Relaxed structures from a DFT study of B on Si's site at the Si core of the basal 90° Shockley partial in SiC (P63mc)

They can include metastable forms and reference structures, such as a clean host or a free molecule. Learned potentials proposed many of the starting structures, and made any amorphous part.

The defect in the dipole's cell (BC448Si447, charge -1), relaxed in r2SCAN:
896
Lattice="19.5304 -20.1947 -1.4829 17.7455 20.1947 1.5496 0 0 12.3107" pbc="T T T"
C 7.012 -2.981 -0.082
Si 5.333 -2.255 -0.096
C 19.108 -17.968 -0.004
Si 20.903 -17.344 -0.015
C 15.694 -15.422 0.015
C 20.986 -15.45 0.003
Si 17.464 -14.8 0.012
Si 22.777 -14.825 0.004
C 17.501 -12.907 0.024
C 22.816 -12.919 0.025
Si 15.735 -12.28 0.028
Si 21.042 -12.284 0.026
Si 26.39 -12.309 0.045
C 10.429 -10.423 0.03
C 15.736 -10.399 0.039
C 21.053 -10.389 0.039
C 26.4 -10.392 0.048
Si 13.962 -9.784 0.04
Si 19.273 -9.759 0.042
Si 24.62 -9.742 0.044
C 8.648 -7.957 0.007
Si 10.42 -7.362 0.039
C 31.814 -5.307 0.044
Si 6.935 -4.856 -0.03
Si 28.191 -4.571 0.048
C 33.747 -2.81 0.025
C 28.188 -2.624 0.039
Si 31.981 -2.138 0.027
C 13.94 -7.904 0.053
C 19.251 -7.863 0.055
C 24.617 -7.826 0.052
C 29.974 -7.819 0.054
Si 15.695 -7.261 0.058
Si 21.024 -7.227 0.055
Si 26.401 -7.168 0.053
C 10.412 -5.511 0.062
C 15.643 -5.377 0.077
C 20.969 -5.337 0.065
C 26.39 -5.251 0.056
Si 12.138 -4.822 0.081
Si 17.391 -4.728 0.075
Si 22.741 -4.687 0.063
C 12.082 -2.936 0.125
C 17.274 -2.836 0.09
C 22.623 -2.797 0.07
Si 15.48 -2.22 0.108
Si 20.797 -2.187 0.077
Si 26.288 -2.062 0.061
C 15.25 -0.334 0.133
C 20.578 -0.305 0.083
C 26.089 -0.179 0.078
Si 18.772 0.322 0.093
Si 24.15 0.385 0.072
Si 10.319 -2.41 0.154
Si 13.425 0.278 0.187
C 9.896 -0.575 0.451
C 8.308 -0.56 1.103
Si 7.89 -2.393 1.444
C 2.932 -0.318 1.432
C 29.628 -0.124 1.377
Si 4.759 0.293 1.377
C 4.939 2.185 1.44
Si 6.778 2.769 1.443
Si 18.245 -17.333 1.538
C 23.658 -15.47 1.539
C 18.33 -15.44 1.548
Si 20.11 -14.811 1.546
Si 7.768 -7.355 1.539
C 7.78 -5.498 1.523
C 4.438 -2.876 1.455
Si 2.714 -2.214 1.464
Si 29.22 -2.008 1.526
Si 36.689 0.334 1.54
Si 31.438 0.398 1.527
C 6.821 4.678 1.497
Si 10.43 10.446 1.544
C 15.8 12.312 1.538
C 21.101 12.282 1.537
Si 17.584 12.933 1.534
Si 22.873 12.883 1.537
Si 12.241 12.984 1.536
C 17.645 14.825 1.518
C 22.909 14.761 1.516
Si 14.101 15.49 1.521
Si 19.435 15.452 1.51
C 19.557 17.349 1.483
Si 17.812 17.996 1.492
Si 14.834 -14.778 1.557
C 14.858 -12.895 1.566
C 20.152 -12.912 1.562
C 25.489 -12.942 1.577
Si 13.09 -12.28 1.568
Si 18.383 -12.283 1.566
Si 23.713 -12.291 1.569
C 13.088 -10.411 1.576
C 18.389 -10.394 1.578
C 23.726 -10.386 1.58
Si 11.312 -9.814 1.572
Si 16.612 -9.767 1.581
Si 21.943 -9.751 1.581
Si 27.292 -9.739 1.59
C 11.301 -7.95 1.579
C 16.587 -7.877 1.595
C 21.93 -7.847 1.591
C 27.298 -7.813 1.592
Si 13.053 -7.302 1.593
Si 18.352 -7.243 1.596
Si 23.71 -7.201 1.592
Si 29.081 -7.162 1.593
C 13.018 -5.427 1.616
C 18.294 -5.356 1.61
C 23.67 -5.304 1.598
C 29.098 -5.232 1.588
Si 9.542 -4.921 1.602
Si 14.751 -4.754 1.62
Si 20.054 -4.712 1.606
Si 25.453 -4.629 1.594
Si 30.925 -4.645 1.582
C 14.649 -2.861 1.646
C 19.931 -2.821 1.614
C 25.369 -2.727 1.593
C 31.004 -2.744 1.567
Si 18.125 -2.202 1.626
Si 23.504 -2.151 1.602
Si 34.673 -2.182 1.561
C 17.914 -0.317 1.633
C 23.266 -0.273 1.597
C 34.893 -0.289 1.553
Si 21.442 0.338 1.605
C 10.508 2.086 1.646
C 15.936 2.203 1.632
C 21.256 2.229 1.603
C 31.6 2.283 1.559
C 26.444 2.379 1.608
Si 12.303 2.771 1.64
Si 17.701 2.837 1.615
Si 22.999 2.87 1.598
Si 33.367 2.885 1.556
Si 28.191 2.973 1.56
C 12.236 4.674 1.598
C 17.613 4.727 1.593
C 22.925 4.757 1.584
C 28.189 4.837 1.558
Si 8.627 5.291 1.56
Si 14.02 5.334 1.594
Si 19.38 5.364 1.586
Si 24.672 5.417 1.579
Si 29.948 5.439 1.57
C 8.637 7.223 1.554
C 13.991 7.242 1.573
C 19.339 7.258 1.572
C 24.645 7.292 1.572
C 29.955 7.311 1.577
Si 12.204 7.869 1.567
Si 17.559 7.88 1.57
Si 22.872 7.888 1.57
Si 28.181 7.91 1.575
C 12.206 9.782 1.552
C 17.55 9.772 1.555
C 22.858 9.762 1.559
Si 15.776 10.41 1.552
Si 21.091 10.394 1.554
Si 26.398 10.373 1.567
C 9.557 -3.09 1.665
Si 12.866 -2.262 1.673
Si 16.104 0.309 1.659
C 12.575 -0.378 1.754
Si 26.684 0.537 1.79
Si 10.704 0.185 1.888
Si 7.491 0.207 2.752
C 5.62 -0.36 2.886
Si 28.825 0.559 2.945
Si 6.935 -4.856 3.048
C 7.012 -2.981 2.996
Si 5.333 -2.255 2.982
Si 2.073 0.321 2.982
C 7.685 2.106 2.971
C 2.243 2.214 3.001
Si 4.056 2.827 2.988
Si 5.931 5.335 3.037
Si 22.071 15.42 3.047
C 16.9 17.364 3.037
C 19.103 -17.969 3.074
Si 20.9 -17.345 3.063
C 20.985 -15.45 3.081
C 15.69 -15.426 3.093
Si 17.461 -14.803 3.09
Si 22.776 -14.825 3.082
C 17.5 -12.908 3.102
C 22.816 -12.919 3.103
Si 15.735 -12.279 3.107
Si 21.042 -12.285 3.103
Si 26.389 -12.309 3.123
C 10.428 -10.425 3.107
C 15.736 -10.398 3.118
C 21.052 -10.389 3.116
C 26.4 -10.392 3.126
Si 13.962 -9.784 3.118
Si 19.272 -9.759 3.119
Si 24.62 -9.741 3.122
C 8.648 -7.957 3.084
C 13.94 -7.904 3.131
C 19.25 -7.863 3.132
C 24.617 -7.825 3.129
C 29.973 -7.819 3.134
Si 10.42 -7.362 3.117
Si 15.695 -7.261 3.136
Si 21.023 -7.227 3.132
Si 26.401 -7.165 3.13
C 10.412 -5.512 3.139
C 20.969 -5.337 3.142
C 31.812 -5.309 3.122
C 26.386 -5.245 3.132
Si 22.74 -4.687 3.138
Si 28.183 -4.552 3.118
C 22.622 -2.795 3.138
C 33.736 -2.807 3.102
C 28.176 -2.57 3.099
Si 20.795 -2.184 3.148
Si 31.963 -2.143 3.105
C 20.574 -0.302 3.142
C 32.23 -0.258 3.08
Si 34.031 0.351 3.085
C 34.208 2.241 3.094
C 23.863 2.258 3.143
C 29.019 2.402 3.105
Si 9.544 2.694 3.138
Si 20.358 2.849 3.14
Si 30.771 2.942 3.104
Si 25.574 2.958 3.142
C 9.528 4.629 3.117
C 14.934 4.712 3.137
C 20.275 4.737 3.126
C 25.547 4.823 3.121
C 30.817 4.816 3.107
Si 11.32 5.3 3.128
Si 16.71 5.354 3.129
Si 22.034 5.378 3.121
Si 27.307 5.441 3.106
C 11.311 7.224 3.108
C 16.671 7.253 3.112
C 21.996 7.265 3.11
C 27.298 7.31 3.11
Si 9.531 7.871 3.094
Si 14.885 7.876 3.109
Si 20.221 7.882 3.108
Si 25.523 7.9 3.11
C 9.537 9.794 3.083
C 14.882 9.775 3.094
C 20.208 9.767 3.095
C 25.513 9.765 3.105
Si 13.104 10.422 3.089
Si 18.439 10.404 3.092
Si 23.74 10.38 3.096
C 13.126 12.334 3.077
C 18.458 12.3 3.076
C 23.74 12.255 3.081
Si 14.92 12.949 3.075
Si 20.235 12.917 3.072
C 14.977 14.844 3.062
C 20.29 14.807 3.053
Si 16.779 15.467 3.055
C 15.643 -5.377 3.154
Si 12.139 -4.822 3.159
Si 17.391 -4.728 3.152
C 12.083 -2.936 3.203
C 17.275 -2.835 3.166
Si 10.32 -2.41 3.232
Si 15.48 -2.219 3.185
Si 26.217 -2.062 3.153
C 15.251 -0.334 3.209
C 25.794 -0.227 3.23
Si 18.769 0.323 3.16
Si 24.031 0.365 3.178
C 13.243 2.171 3.189
C 18.603 2.216 3.152
Si 15.018 2.819 3.168
Si 13.426 0.279 3.264
C 9.896 -0.575 3.528
C 8.309 -0.56 4.181
C 4.438 -2.876 4.533
Si 7.89 -2.393 4.521
Si 2.713 -2.214 4.542
C 2.932 -0.318 4.51
Si 4.758 0.293 4.455
C 4.939 2.184 4.518
Si 6.778 2.769 4.521
Si 18.241 -17.334 4.615
C 23.658 -15.47 4.616
C 18.329 -15.441 4.626
Si 14.829 -14.784 4.634
Si 20.109 -14.812 4.623
C 14.857 -12.898 4.643
C 20.152 -12.912 4.639
Si 13.09 -12.28 4.645
Si 18.383 -12.283 4.643
Si 23.713 -12.291 4.646
Si 11.312 -9.816 4.65
Si 7.768 -7.356 4.617
C 7.78 -5.498 4.601
C 30.994 -2.751 4.647
Si 34.664 -2.182 4.638
Si 29.196 -2.024 4.634
C 34.871 -0.289 4.628
C 29.595 -0.176 4.561
Si 36.677 0.334 4.616
Si 31.382 0.386 4.614
C 31.586 2.274 4.637
Si 33.355 2.879 4.635
C 6.821 4.678 4.574
C 28.179 4.854 4.648
Si 8.627 5.291 4.638
Si 29.946 5.439 4.649
C 8.637 7.223 4.632
C 19.339 7.258 4.649
Si 12.204 7.869 4.645
Si 17.559 7.88 4.648
Si 22.871 7.89 4.648
C 12.206 9.782 4.629
C 17.55 9.772 4.633
C 22.857 9.764 4.637
Si 10.429 10.446 4.623
Si 15.776 10.41 4.63
Si 21.09 10.395 4.631
Si 26.398 10.372 4.644
C 15.8 12.312 4.616
C 21.1 12.282 4.615
Si 17.584 12.933 4.612
Si 22.872 12.884 4.615
Si 12.241 12.984 4.614
C 17.645 14.825 4.596
C 22.909 14.761 4.593
Si 14.098 15.491 4.599
Si 19.435 15.452 4.588
C 19.556 17.349 4.561
Si 17.811 17.997 4.571
C 18.01 19.892 4.559
C 25.489 -12.942 4.655
C 13.087 -10.411 4.654
C 18.388 -10.394 4.656
C 23.726 -10.386 4.657
Si 16.613 -9.766 4.659
Si 21.942 -9.752 4.658
Si 27.291 -9.739 4.667
C 11.301 -7.951 4.657
C 16.588 -7.876 4.672
C 21.927 -7.849 4.669
C 27.296 -7.811 4.669
Si 13.053 -7.303 4.671
Si 18.352 -7.242 4.673
Si 23.706 -7.204 4.669
Si 29.077 -7.156 4.669
C 13.018 -5.427 4.694
C 18.294 -5.354 4.687
C 23.663 -5.309 4.676
C 29.089 -5.221 4.663
Si 9.542 -4.921 4.679
Si 14.752 -4.754 4.698
Si 20.054 -4.711 4.683
Si 25.443 -4.639 4.676
Si 30.921 -4.647 4.66
C 9.557 -3.09 4.742
C 14.651 -2.86 4.724
C 19.932 -2.819 4.689
C 25.339 -2.75 4.681
Si 18.125 -2.2 4.702
Si 23.476 -2.15 4.685
C 17.914 -0.315 4.707
C 23.16 -0.28 4.69
Si 16.104 0.309 4.735
Si 21.391 0.337 4.69
C 10.509 2.086 4.723
C 15.935 2.203 4.709
C 21.238 2.231 4.682
C 26.422 2.379 4.68
Si 12.303 2.77 4.717
Si 17.7 2.837 4.691
Si 22.981 2.875 4.676
Si 28.164 2.996 4.651
C 12.236 4.674 4.676
C 17.613 4.727 4.67
C 22.918 4.761 4.662
Si 14.021 5.334 4.671
Si 19.38 5.364 4.663
Si 24.666 5.424 4.658
C 13.991 7.242 4.651
C 24.643 7.297 4.65
C 29.955 7.312 4.655
Si 28.179 7.908 4.653
Si 12.867 -2.261 4.75
C 12.576 -0.378 4.832
Si 26.583 0.512 4.818
Si 10.705 0.185 4.966
Si 7.492 0.207 5.829
C 5.62 -0.36 5.963
C 7.685 2.106 6.049
Si 20.9 -17.345 6.14
Si 6.935 -4.856 6.125
C 7.012 -2.981 6.074
Si 5.334 -2.255 6.059
Si 2.07 0.321 6.058
C 2.241 2.213 6.078
Si 4.055 2.827 6.065
Si 5.93 5.335 6.115
C 14.975 14.844 6.14
C 20.29 14.807 6.131
Si 22.071 15.42 6.124
Si 16.777 15.468 6.133
C 16.894 17.365 6.115
C 19.103 -17.969 6.15
C 20.984 -15.45 6.158
C 15.69 -15.426 6.171
Si 17.461 -14.803 6.168
Si 22.776 -14.825 6.159
C 17.5 -12.908 6.18
C 22.816 -12.919 6.18
Si 15.735 -12.28 6.183
Si 21.042 -12.285 6.181
Si 26.389 -12.309 6.2
C 10.428 -10.425 6.187
C 15.736 -10.399 6.195
C 21.052 -10.39 6.194
C 26.4 -10.391 6.204
Si 13.962 -9.784 6.195
Si 19.272 -9.759 6.197
Si 24.619 -9.742 6.199
C 8.648 -7.957 6.162
C 13.941 -7.904 6.208
C 19.249 -7.863 6.21
C 24.615 -7.827 6.207
C 29.971 -7.815 6.21
Si 10.42 -7.362 6.195
Si 15.696 -7.261 6.214
Si 21.022 -7.228 6.21
Si 26.4 -7.167 6.209
C 10.412 -5.512 6.217
C 15.644 -5.376 6.232
C 20.966 -5.338 6.22
C 26.382 -5.251 6.212
C 31.81 -5.311 6.199
Si 12.139 -4.822 6.236
Si 17.392 -4.727 6.23
Si 22.736 -4.689 6.218
Si 28.175 -4.551 6.203
C 17.277 -2.834 6.245
C 22.611 -2.799 6.224
C 33.731 -2.807 6.18
C 28.159 -2.577 6.195
Si 20.787 -2.183 6.23
Si 26.194 -2.058 6.222
Si 31.955 -2.144 6.184
C 20.545 -0.302 6.233
C 32.21 -0.259 6.165
Si 18.756 0.323 6.246
Si 23.971 0.365 6.236
Si 34.013 0.35 6.166
Si 28.725 0.523 6.151
C 18.597 2.216 6.233
C 34.203 2.24 6.172
C 23.846 2.261 6.215
C 28.997 2.381 6.184
Si 9.544 2.694 6.215
Si 15.019 2.819 6.246
Si 20.351 2.851 6.221
Si 30.753 2.926 6.181
Si 25.559 2.961 6.211
C 9.528 4.629 6.194
C 14.935 4.711 6.215
C 20.273 4.739 6.205
C 25.541 4.828 6.197
C 30.81 4.806 6.185
Si 11.32 5.3 6.206
Si 16.71 5.354 6.207
Si 22.031 5.38 6.2
Si 27.301 5.45 6.191
C 11.31 7.224 6.186
C 16.671 7.253 6.19
C 21.996 7.267 6.189
C 27.295 7.316 6.192
Si 9.531 7.871 6.171
Si 14.885 7.875 6.187
Si 20.221 7.882 6.186
Si 25.521 7.903 6.189
C 9.537 9.794 6.161
C 14.882 9.775 6.171
C 20.207 9.767 6.173
C 25.512 9.767 6.183
Si 13.104 10.422 6.167
Si 18.439 10.404 6.169
Si 23.739 10.381 6.174
C 13.126 12.334 6.155
C 18.458 12.3 6.153
C 23.74 12.256 6.158
Si 14.919 12.949 6.152
Si 20.235 12.917 6.15
C 12.083 -2.936 6.28
Si 10.32 -2.41 6.309
Si 15.482 -2.219 6.263
C 15.254 -0.333 6.288
C 25.697 -0.239 6.255
Si 13.428 0.279 6.342
C 13.244 2.171 6.268
C 9.897 -0.575 6.606
C 8.309 -0.56 7.258
Si 4.758 0.293 7.531
C 4.438 -2.876 7.61
Si 7.89 -2.393 7.599
Si 2.713 -2.214 7.619
C 2.932 -0.318 7.585
C 4.939 2.184 7.595
Si 6.778 2.769 7.598
C 19.554 17.35 7.638
Si 17.808 17.997 7.648
C 18.003 19.893 7.633
Si 18.244 -17.333 7.693
C 23.658 -15.47 7.694
C 18.329 -15.441 7.704
Si 14.832 -14.781 7.711
Si 20.11 -14.812 7.701
C 14.858 -12.896 7.721
C 20.152 -12.912 7.717
C 25.489 -12.942 7.732
Si 13.09 -12.281 7.722
Si 18.383 -12.283 7.721
Si 23.713 -12.291 7.724
C 13.088 -10.412 7.732
C 18.388 -10.394 7.734
C 23.726 -10.386 7.735
Si 11.312 -9.815 7.727
Si 16.612 -9.767 7.736
Si 21.942 -9.752 7.736
Si 27.291 -9.738 7.746
C 11.302 -7.95 7.734
C 21.927 -7.849 7.747
C 27.296 -7.811 7.747
Si 7.768 -7.356 7.695
Si 13.053 -7.302 7.749
Si 23.706 -7.204 7.747
Si 29.077 -7.155 7.748
C 7.78 -5.498 7.678
C 29.089 -5.22 7.744
Si 30.921 -4.647 7.737
C 30.994 -2.753 7.728
Si 34.663 -2.182 7.715
Si 29.195 -2.021 7.737
C 34.867 -0.289 7.704
C 29.607 -0.179 7.741
Si 36.675 0.334 7.693
Si 31.383 0.382 7.718
Si 26.585 0.504 7.728
C 31.587 2.272 7.717
C 26.414 2.384 7.741
Si 33.354 2.879 7.712
Si 28.156 2.992 7.725
C 6.821 4.678 7.652
C 17.614 4.727 7.75
C 22.918 4.762 7.741
C 28.178 4.853 7.728
Si 8.627 5.291 7.715
Si 14.021 5.334 7.749
Si 19.38 5.364 7.743
Si 24.666 5.424 7.737
Si 29.945 5.437 7.726
C 8.636 7.223 7.709
C 13.991 7.242 7.729
C 19.339 7.258 7.728
C 24.643 7.297 7.73
C 29.954 7.311 7.732
Si 12.204 7.87 7.722
Si 17.559 7.88 7.726
Si 22.871 7.89 7.727
Si 28.179 7.907 7.733
C 12.206 9.783 7.707
C 17.55 9.772 7.711
C 22.857 9.764 7.715
Si 10.428 10.448 7.7
Si 15.776 10.41 7.708
Si 21.09 10.395 7.709
Si 26.398 10.372 7.722
C 15.8 12.312 7.693
C 21.1 12.282 7.692
Si 17.584 12.933 7.69
Si 22.872 12.883 7.693
Si 12.24 12.984 7.692
C 17.644 14.826 7.673
C 22.909 14.761 7.671
Si 14.095 15.491 7.677
Si 19.434 15.452 7.665
C 16.587 -7.876 7.75
Si 18.352 -7.242 7.751
C 13.019 -5.427 7.771
C 18.294 -5.354 7.765
C 23.662 -5.31 7.755
Si 9.543 -4.921 7.757
Si 14.752 -4.754 7.775
Si 20.054 -4.711 7.763
Si 25.442 -4.639 7.753
C 9.557 -3.09 7.82
C 14.651 -2.86 7.802
C 19.932 -2.818 7.774
C 25.334 -2.753 7.758
Si 12.867 -2.261 7.828
Si 18.125 -2.2 7.784
Si 23.472 -2.149 7.763
C 17.914 -0.315 7.796
C 23.145 -0.282 7.771
Si 16.104 0.309 7.819
Si 21.382 0.337 7.774
C 10.509 2.086 7.801
C 15.935 2.203 7.789
C 21.235 2.231 7.762
Si 12.303 2.77 7.795
Si 17.7 2.837 7.773
Si 22.979 2.876 7.753
C 12.236 4.674 7.753
C 12.576 -0.378 7.909
Si 10.705 0.185 8.043
Si 7.491 0.207 8.907
C 5.62 -0.36 9.041
Si 5.333 -2.255 9.136
Si 2.073 0.321 9.134
C 7.685 2.106 9.126
Si 4.056 2.827 9.143
C 19.108 -17.968 9.227
Si 20.903 -17.344 9.217
C 15.693 -15.423 9.248
C 20.986 -15.45 9.236
Si 17.464 -14.801 9.246
Si 22.777 -14.825 9.237
C 8.648 -7.957 9.24
Si 6.935 -4.856 9.203
C 7.012 -2.981 9.151
C 2.242 2.214 9.155
C 34.207 2.24 9.249
Si 5.931 5.335 9.192
Si 9.531 7.871 9.249
C 9.537 9.794 9.238
C 14.882 9.775 9.249
Si 13.104 10.423 9.244
Si 18.439 10.404 9.247
C 13.126 12.334 9.232
C 18.458 12.3 9.231
C 23.74 12.255 9.236
Si 14.919 12.949 9.23
Si 20.235 12.917 9.228
C 14.975 14.844 9.217
C 20.29 14.807 9.208
Si 22.071 15.42 9.202
Si 16.776 15.468 9.21
C 16.893 17.366 9.192
C 17.5 -12.907 9.258
C 22.816 -12.919 9.258
Si 15.735 -12.281 9.261
Si 21.042 -12.284 9.259
Si 26.39 -12.309 9.278
C 10.429 -10.424 9.263
C 15.736 -10.399 9.273
C 21.053 -10.389 9.272
C 26.4 -10.392 9.281
Si 13.962 -9.784 9.273
Si 19.272 -9.759 9.275
Si 24.62 -9.741 9.277
C 13.94 -7.904 9.286
C 19.25 -7.862 9.288
C 24.617 -7.825 9.285
C 29.973 -7.819 9.286
Si 10.42 -7.362 9.272
Si 15.695 -7.261 9.292
Si 21.023 -7.227 9.288
Si 26.401 -7.165 9.287
C 10.412 -5.511 9.294
C 15.643 -5.376 9.31
C 20.968 -5.337 9.299
C 31.812 -5.31 9.278
C 26.386 -5.244 9.291
Si 12.139 -4.822 9.314
Si 17.392 -4.727 9.308
Si 22.74 -4.687 9.298
Si 28.182 -4.548 9.288
C 17.275 -2.835 9.324
C 22.62 -2.795 9.311
C 33.735 -2.807 9.259
C 28.173 -2.563 9.29
Si 15.481 -2.219 9.342
Si 20.794 -2.184 9.315
Si 26.207 -2.057 9.283
Si 31.961 -2.143 9.262
C 20.569 -0.301 9.33
C 32.224 -0.259 9.26
C 25.738 -0.235 9.26
Si 18.767 0.323 9.334
Si 24.003 0.365 9.287
Si 34.026 0.351 9.25
Si 28.772 0.548 9.337
C 13.243 2.171 9.346
C 18.602 2.216 9.314
C 23.856 2.259 9.289
C 29.013 2.397 9.258
Si 9.544 2.694 9.293
Si 15.018 2.819 9.325
Si 20.357 2.85 9.303
Si 30.764 2.935 9.254
Si 25.568 2.961 9.274
C 9.528 4.629 9.272
C 14.934 4.712 9.293
C 20.275 4.738 9.285
C 25.545 4.826 9.276
C 30.815 4.812 9.263
Si 11.32 5.3 9.284
Si 16.71 5.354 9.286
Si 22.033 5.378 9.28
Si 27.307 5.439 9.274
C 11.31 7.224 9.263
C 16.671 7.253 9.268
C 21.996 7.266 9.268
C 27.298 7.309 9.274
Si 14.885 7.876 9.265
Si 20.221 7.882 9.265
Si 25.523 7.9 9.269
C 20.208 9.767 9.251
C 25.513 9.765 9.262
Si 23.74 10.38 9.252
C 12.083 -2.935 9.358
Si 10.32 -2.409 9.387
C 15.252 -0.334 9.368
Si 13.426 0.279 9.42
C 9.896 -0.575 9.683
C 8.308 -0.56 10.336
Si 4.758 0.293 10.609
C 4.438 -2.877 10.688
Si 7.89 -2.393 10.676
Si 2.714 -2.214 10.697
C 2.932 -0.318 10.663
Si 26.666 0.529 10.663
C 4.939 2.185 10.672
Si 6.778 2.769 10.675
C 6.821 4.678 10.729
C 22.909 14.761 10.749
Si 19.435 15.452 10.743
C 19.556 17.349 10.715
Si 17.811 17.997 10.724
C 18.009 19.892 10.707
Si 18.249 -17.331 10.77
C 23.659 -15.469 10.772
C 18.332 -15.439 10.781
Si 14.83 -14.787 10.789
Si 20.112 -14.81 10.779
C 14.854 -12.901 10.799
C 20.153 -12.911 10.795
C 25.489 -12.942 10.81
Si 13.089 -12.28 10.8
Si 18.384 -12.282 10.798
Si 23.713 -12.291 10.801
C 13.087 -10.412 10.809
C 18.389 -10.393 10.811
C 23.726 -10.386 10.813
Si 11.313 -9.814 10.805
Si 16.613 -9.767 10.814
Si 21.943 -9.751 10.813
Si 27.292 -9.739 10.823
C 11.302 -7.95 10.812
C 16.588 -7.876 10.828
C 21.929 -7.847 10.824
C 27.297 -7.812 10.824
Si 7.768 -7.355 10.772
Si 13.053 -7.302 10.826
Si 18.352 -7.242 10.829
Si 23.71 -7.202 10.825
Si 29.081 -7.161 10.823
C 7.78 -5.498 10.756
C 13.018 -5.427 10.849
C 18.294 -5.355 10.843
C 23.669 -5.304 10.833
C 29.097 -5.231 10.819
Si 9.542 -4.921 10.835
Si 20.054 -4.712 10.841
Si 25.452 -4.629 10.834
Si 30.923 -4.644 10.815
C 25.365 -2.729 10.846
C 31.001 -2.742 10.808
Si 23.5 -2.15 10.847
Si 34.673 -2.182 10.792
Si 29.213 -2.001 10.847
C 34.893 -0.29 10.778
Si 36.688 0.334 10.768
Si 31.425 0.398 10.81
C 21.253 2.229 10.843
C 31.598 2.282 10.795
C 26.441 2.378 10.805
Si 22.996 2.872 10.831
Si 33.365 2.884 10.791
Si 28.189 2.966 10.809
C 12.236 4.674 10.831
C 17.614 4.727 10.828
C 22.924 4.758 10.821
C 28.188 4.834 10.818
Si 8.627 5.291 10.793
Si 14.02 5.334 10.827
Si 19.38 5.364 10.821
Si 24.671 5.419 10.817
Si 29.946 5.436 10.803
C 8.637 7.223 10.787
C 13.991 7.242 10.806
C 19.339 7.258 10.806
C 24.644 7.293 10.809
C 29.954 7.31 10.81
Si 12.204 7.869 10.8
Si 17.559 7.88 10.804
Si 22.872 7.888 10.805
Si 28.181 7.91 10.81
C 12.206 9.782 10.785
C 17.55 9.772 10.789
C 22.858 9.763 10.793
Si 10.429 10.446 10.776
Si 15.776 10.41 10.785
Si 21.091 10.394 10.787
Si 26.398 10.372 10.8
C 15.8 12.312 10.77
C 21.101 12.282 10.77
Si 17.584 12.933 10.767
Si 22.873 12.883 10.77
Si 12.241 12.984 10.769
C 17.645 14.825 10.75
Si 14.097 15.491 10.754
Si 14.751 -4.754 10.853
C 9.557 -3.09 10.897
C 14.649 -2.861 10.879
C 19.931 -2.821 10.851
Si 12.867 -2.261 10.906
Si 18.125 -2.202 10.862
C 17.914 -0.317 10.874
C 23.247 -0.274 10.87
C 29.606 -0.119 10.939
Si 16.104 0.309 10.896
Si 21.434 0.338 10.865
C 10.509 2.086 10.879
C 15.936 2.203 10.867
Si 12.303 2.771 10.873
Si 17.701 2.837 10.851
C 12.575 -0.378 10.987
Si 10.704 0.185 11.121
Si 7.491 0.207 11.985
C 5.619 -0.36 12.119
Si 2.074 0.322 12.213
C 7.685 2.106 12.204
C 2.243 2.214 12.233
Si 4.056 2.828 12.221
C 32.287 -0.258 12.323
Si 34.059 0.349 12.322
B 29.276 0.632 12.318
C 29.02 2.232 12.337
C 34.216 2.242 12.327
Si 30.765 2.923 12.334
C 9.528 4.629 12.35
C 30.805 4.8 12.34
Si 5.931 5.336 12.27
Si 27.309 5.449 12.345
C 11.31 7.224 12.341
C 16.67 7.254 12.345
C 21.996 7.265 12.344
C 27.297 7.315 12.347
Si 9.531 7.871 12.326
Si 14.884 7.876 12.343
Si 20.221 7.881 12.342
Si 25.523 7.902 12.345
C 9.537 9.794 12.316
C 14.882 9.775 12.327
C 20.208 9.766 12.328
C 25.513 9.766 12.339
Si 13.104 10.422 12.322
Si 18.439 10.404 12.325
Si 23.74 10.38 12.33
C 13.126 12.334 12.31
C 18.458 12.3 12.308
C 23.74 12.255 12.314
Si 14.919 12.949 12.307
Si 20.235 12.917 12.305
C 14.977 14.843 12.294
C 20.29 14.807 12.286
Si 22.071 15.42 12.279
Si 16.779 15.467 12.287
C 16.9 17.364 12.269
C 13.243 2.171 12.423
C 18.606 2.215 12.389
C 23.887 2.261 12.37
Si 9.544 2.694 12.371
Si 15.018 2.819 12.402
Si 20.361 2.85 12.377
Si 25.598 2.944 12.361
C 14.934 4.712 12.37
C 20.276 4.737 12.361
C 25.556 4.815 12.353
Si 11.32 5.3 12.361
Si 16.709 5.354 12.363
Si 22.034 5.377 12.356
C 18.011 19.893 13.788
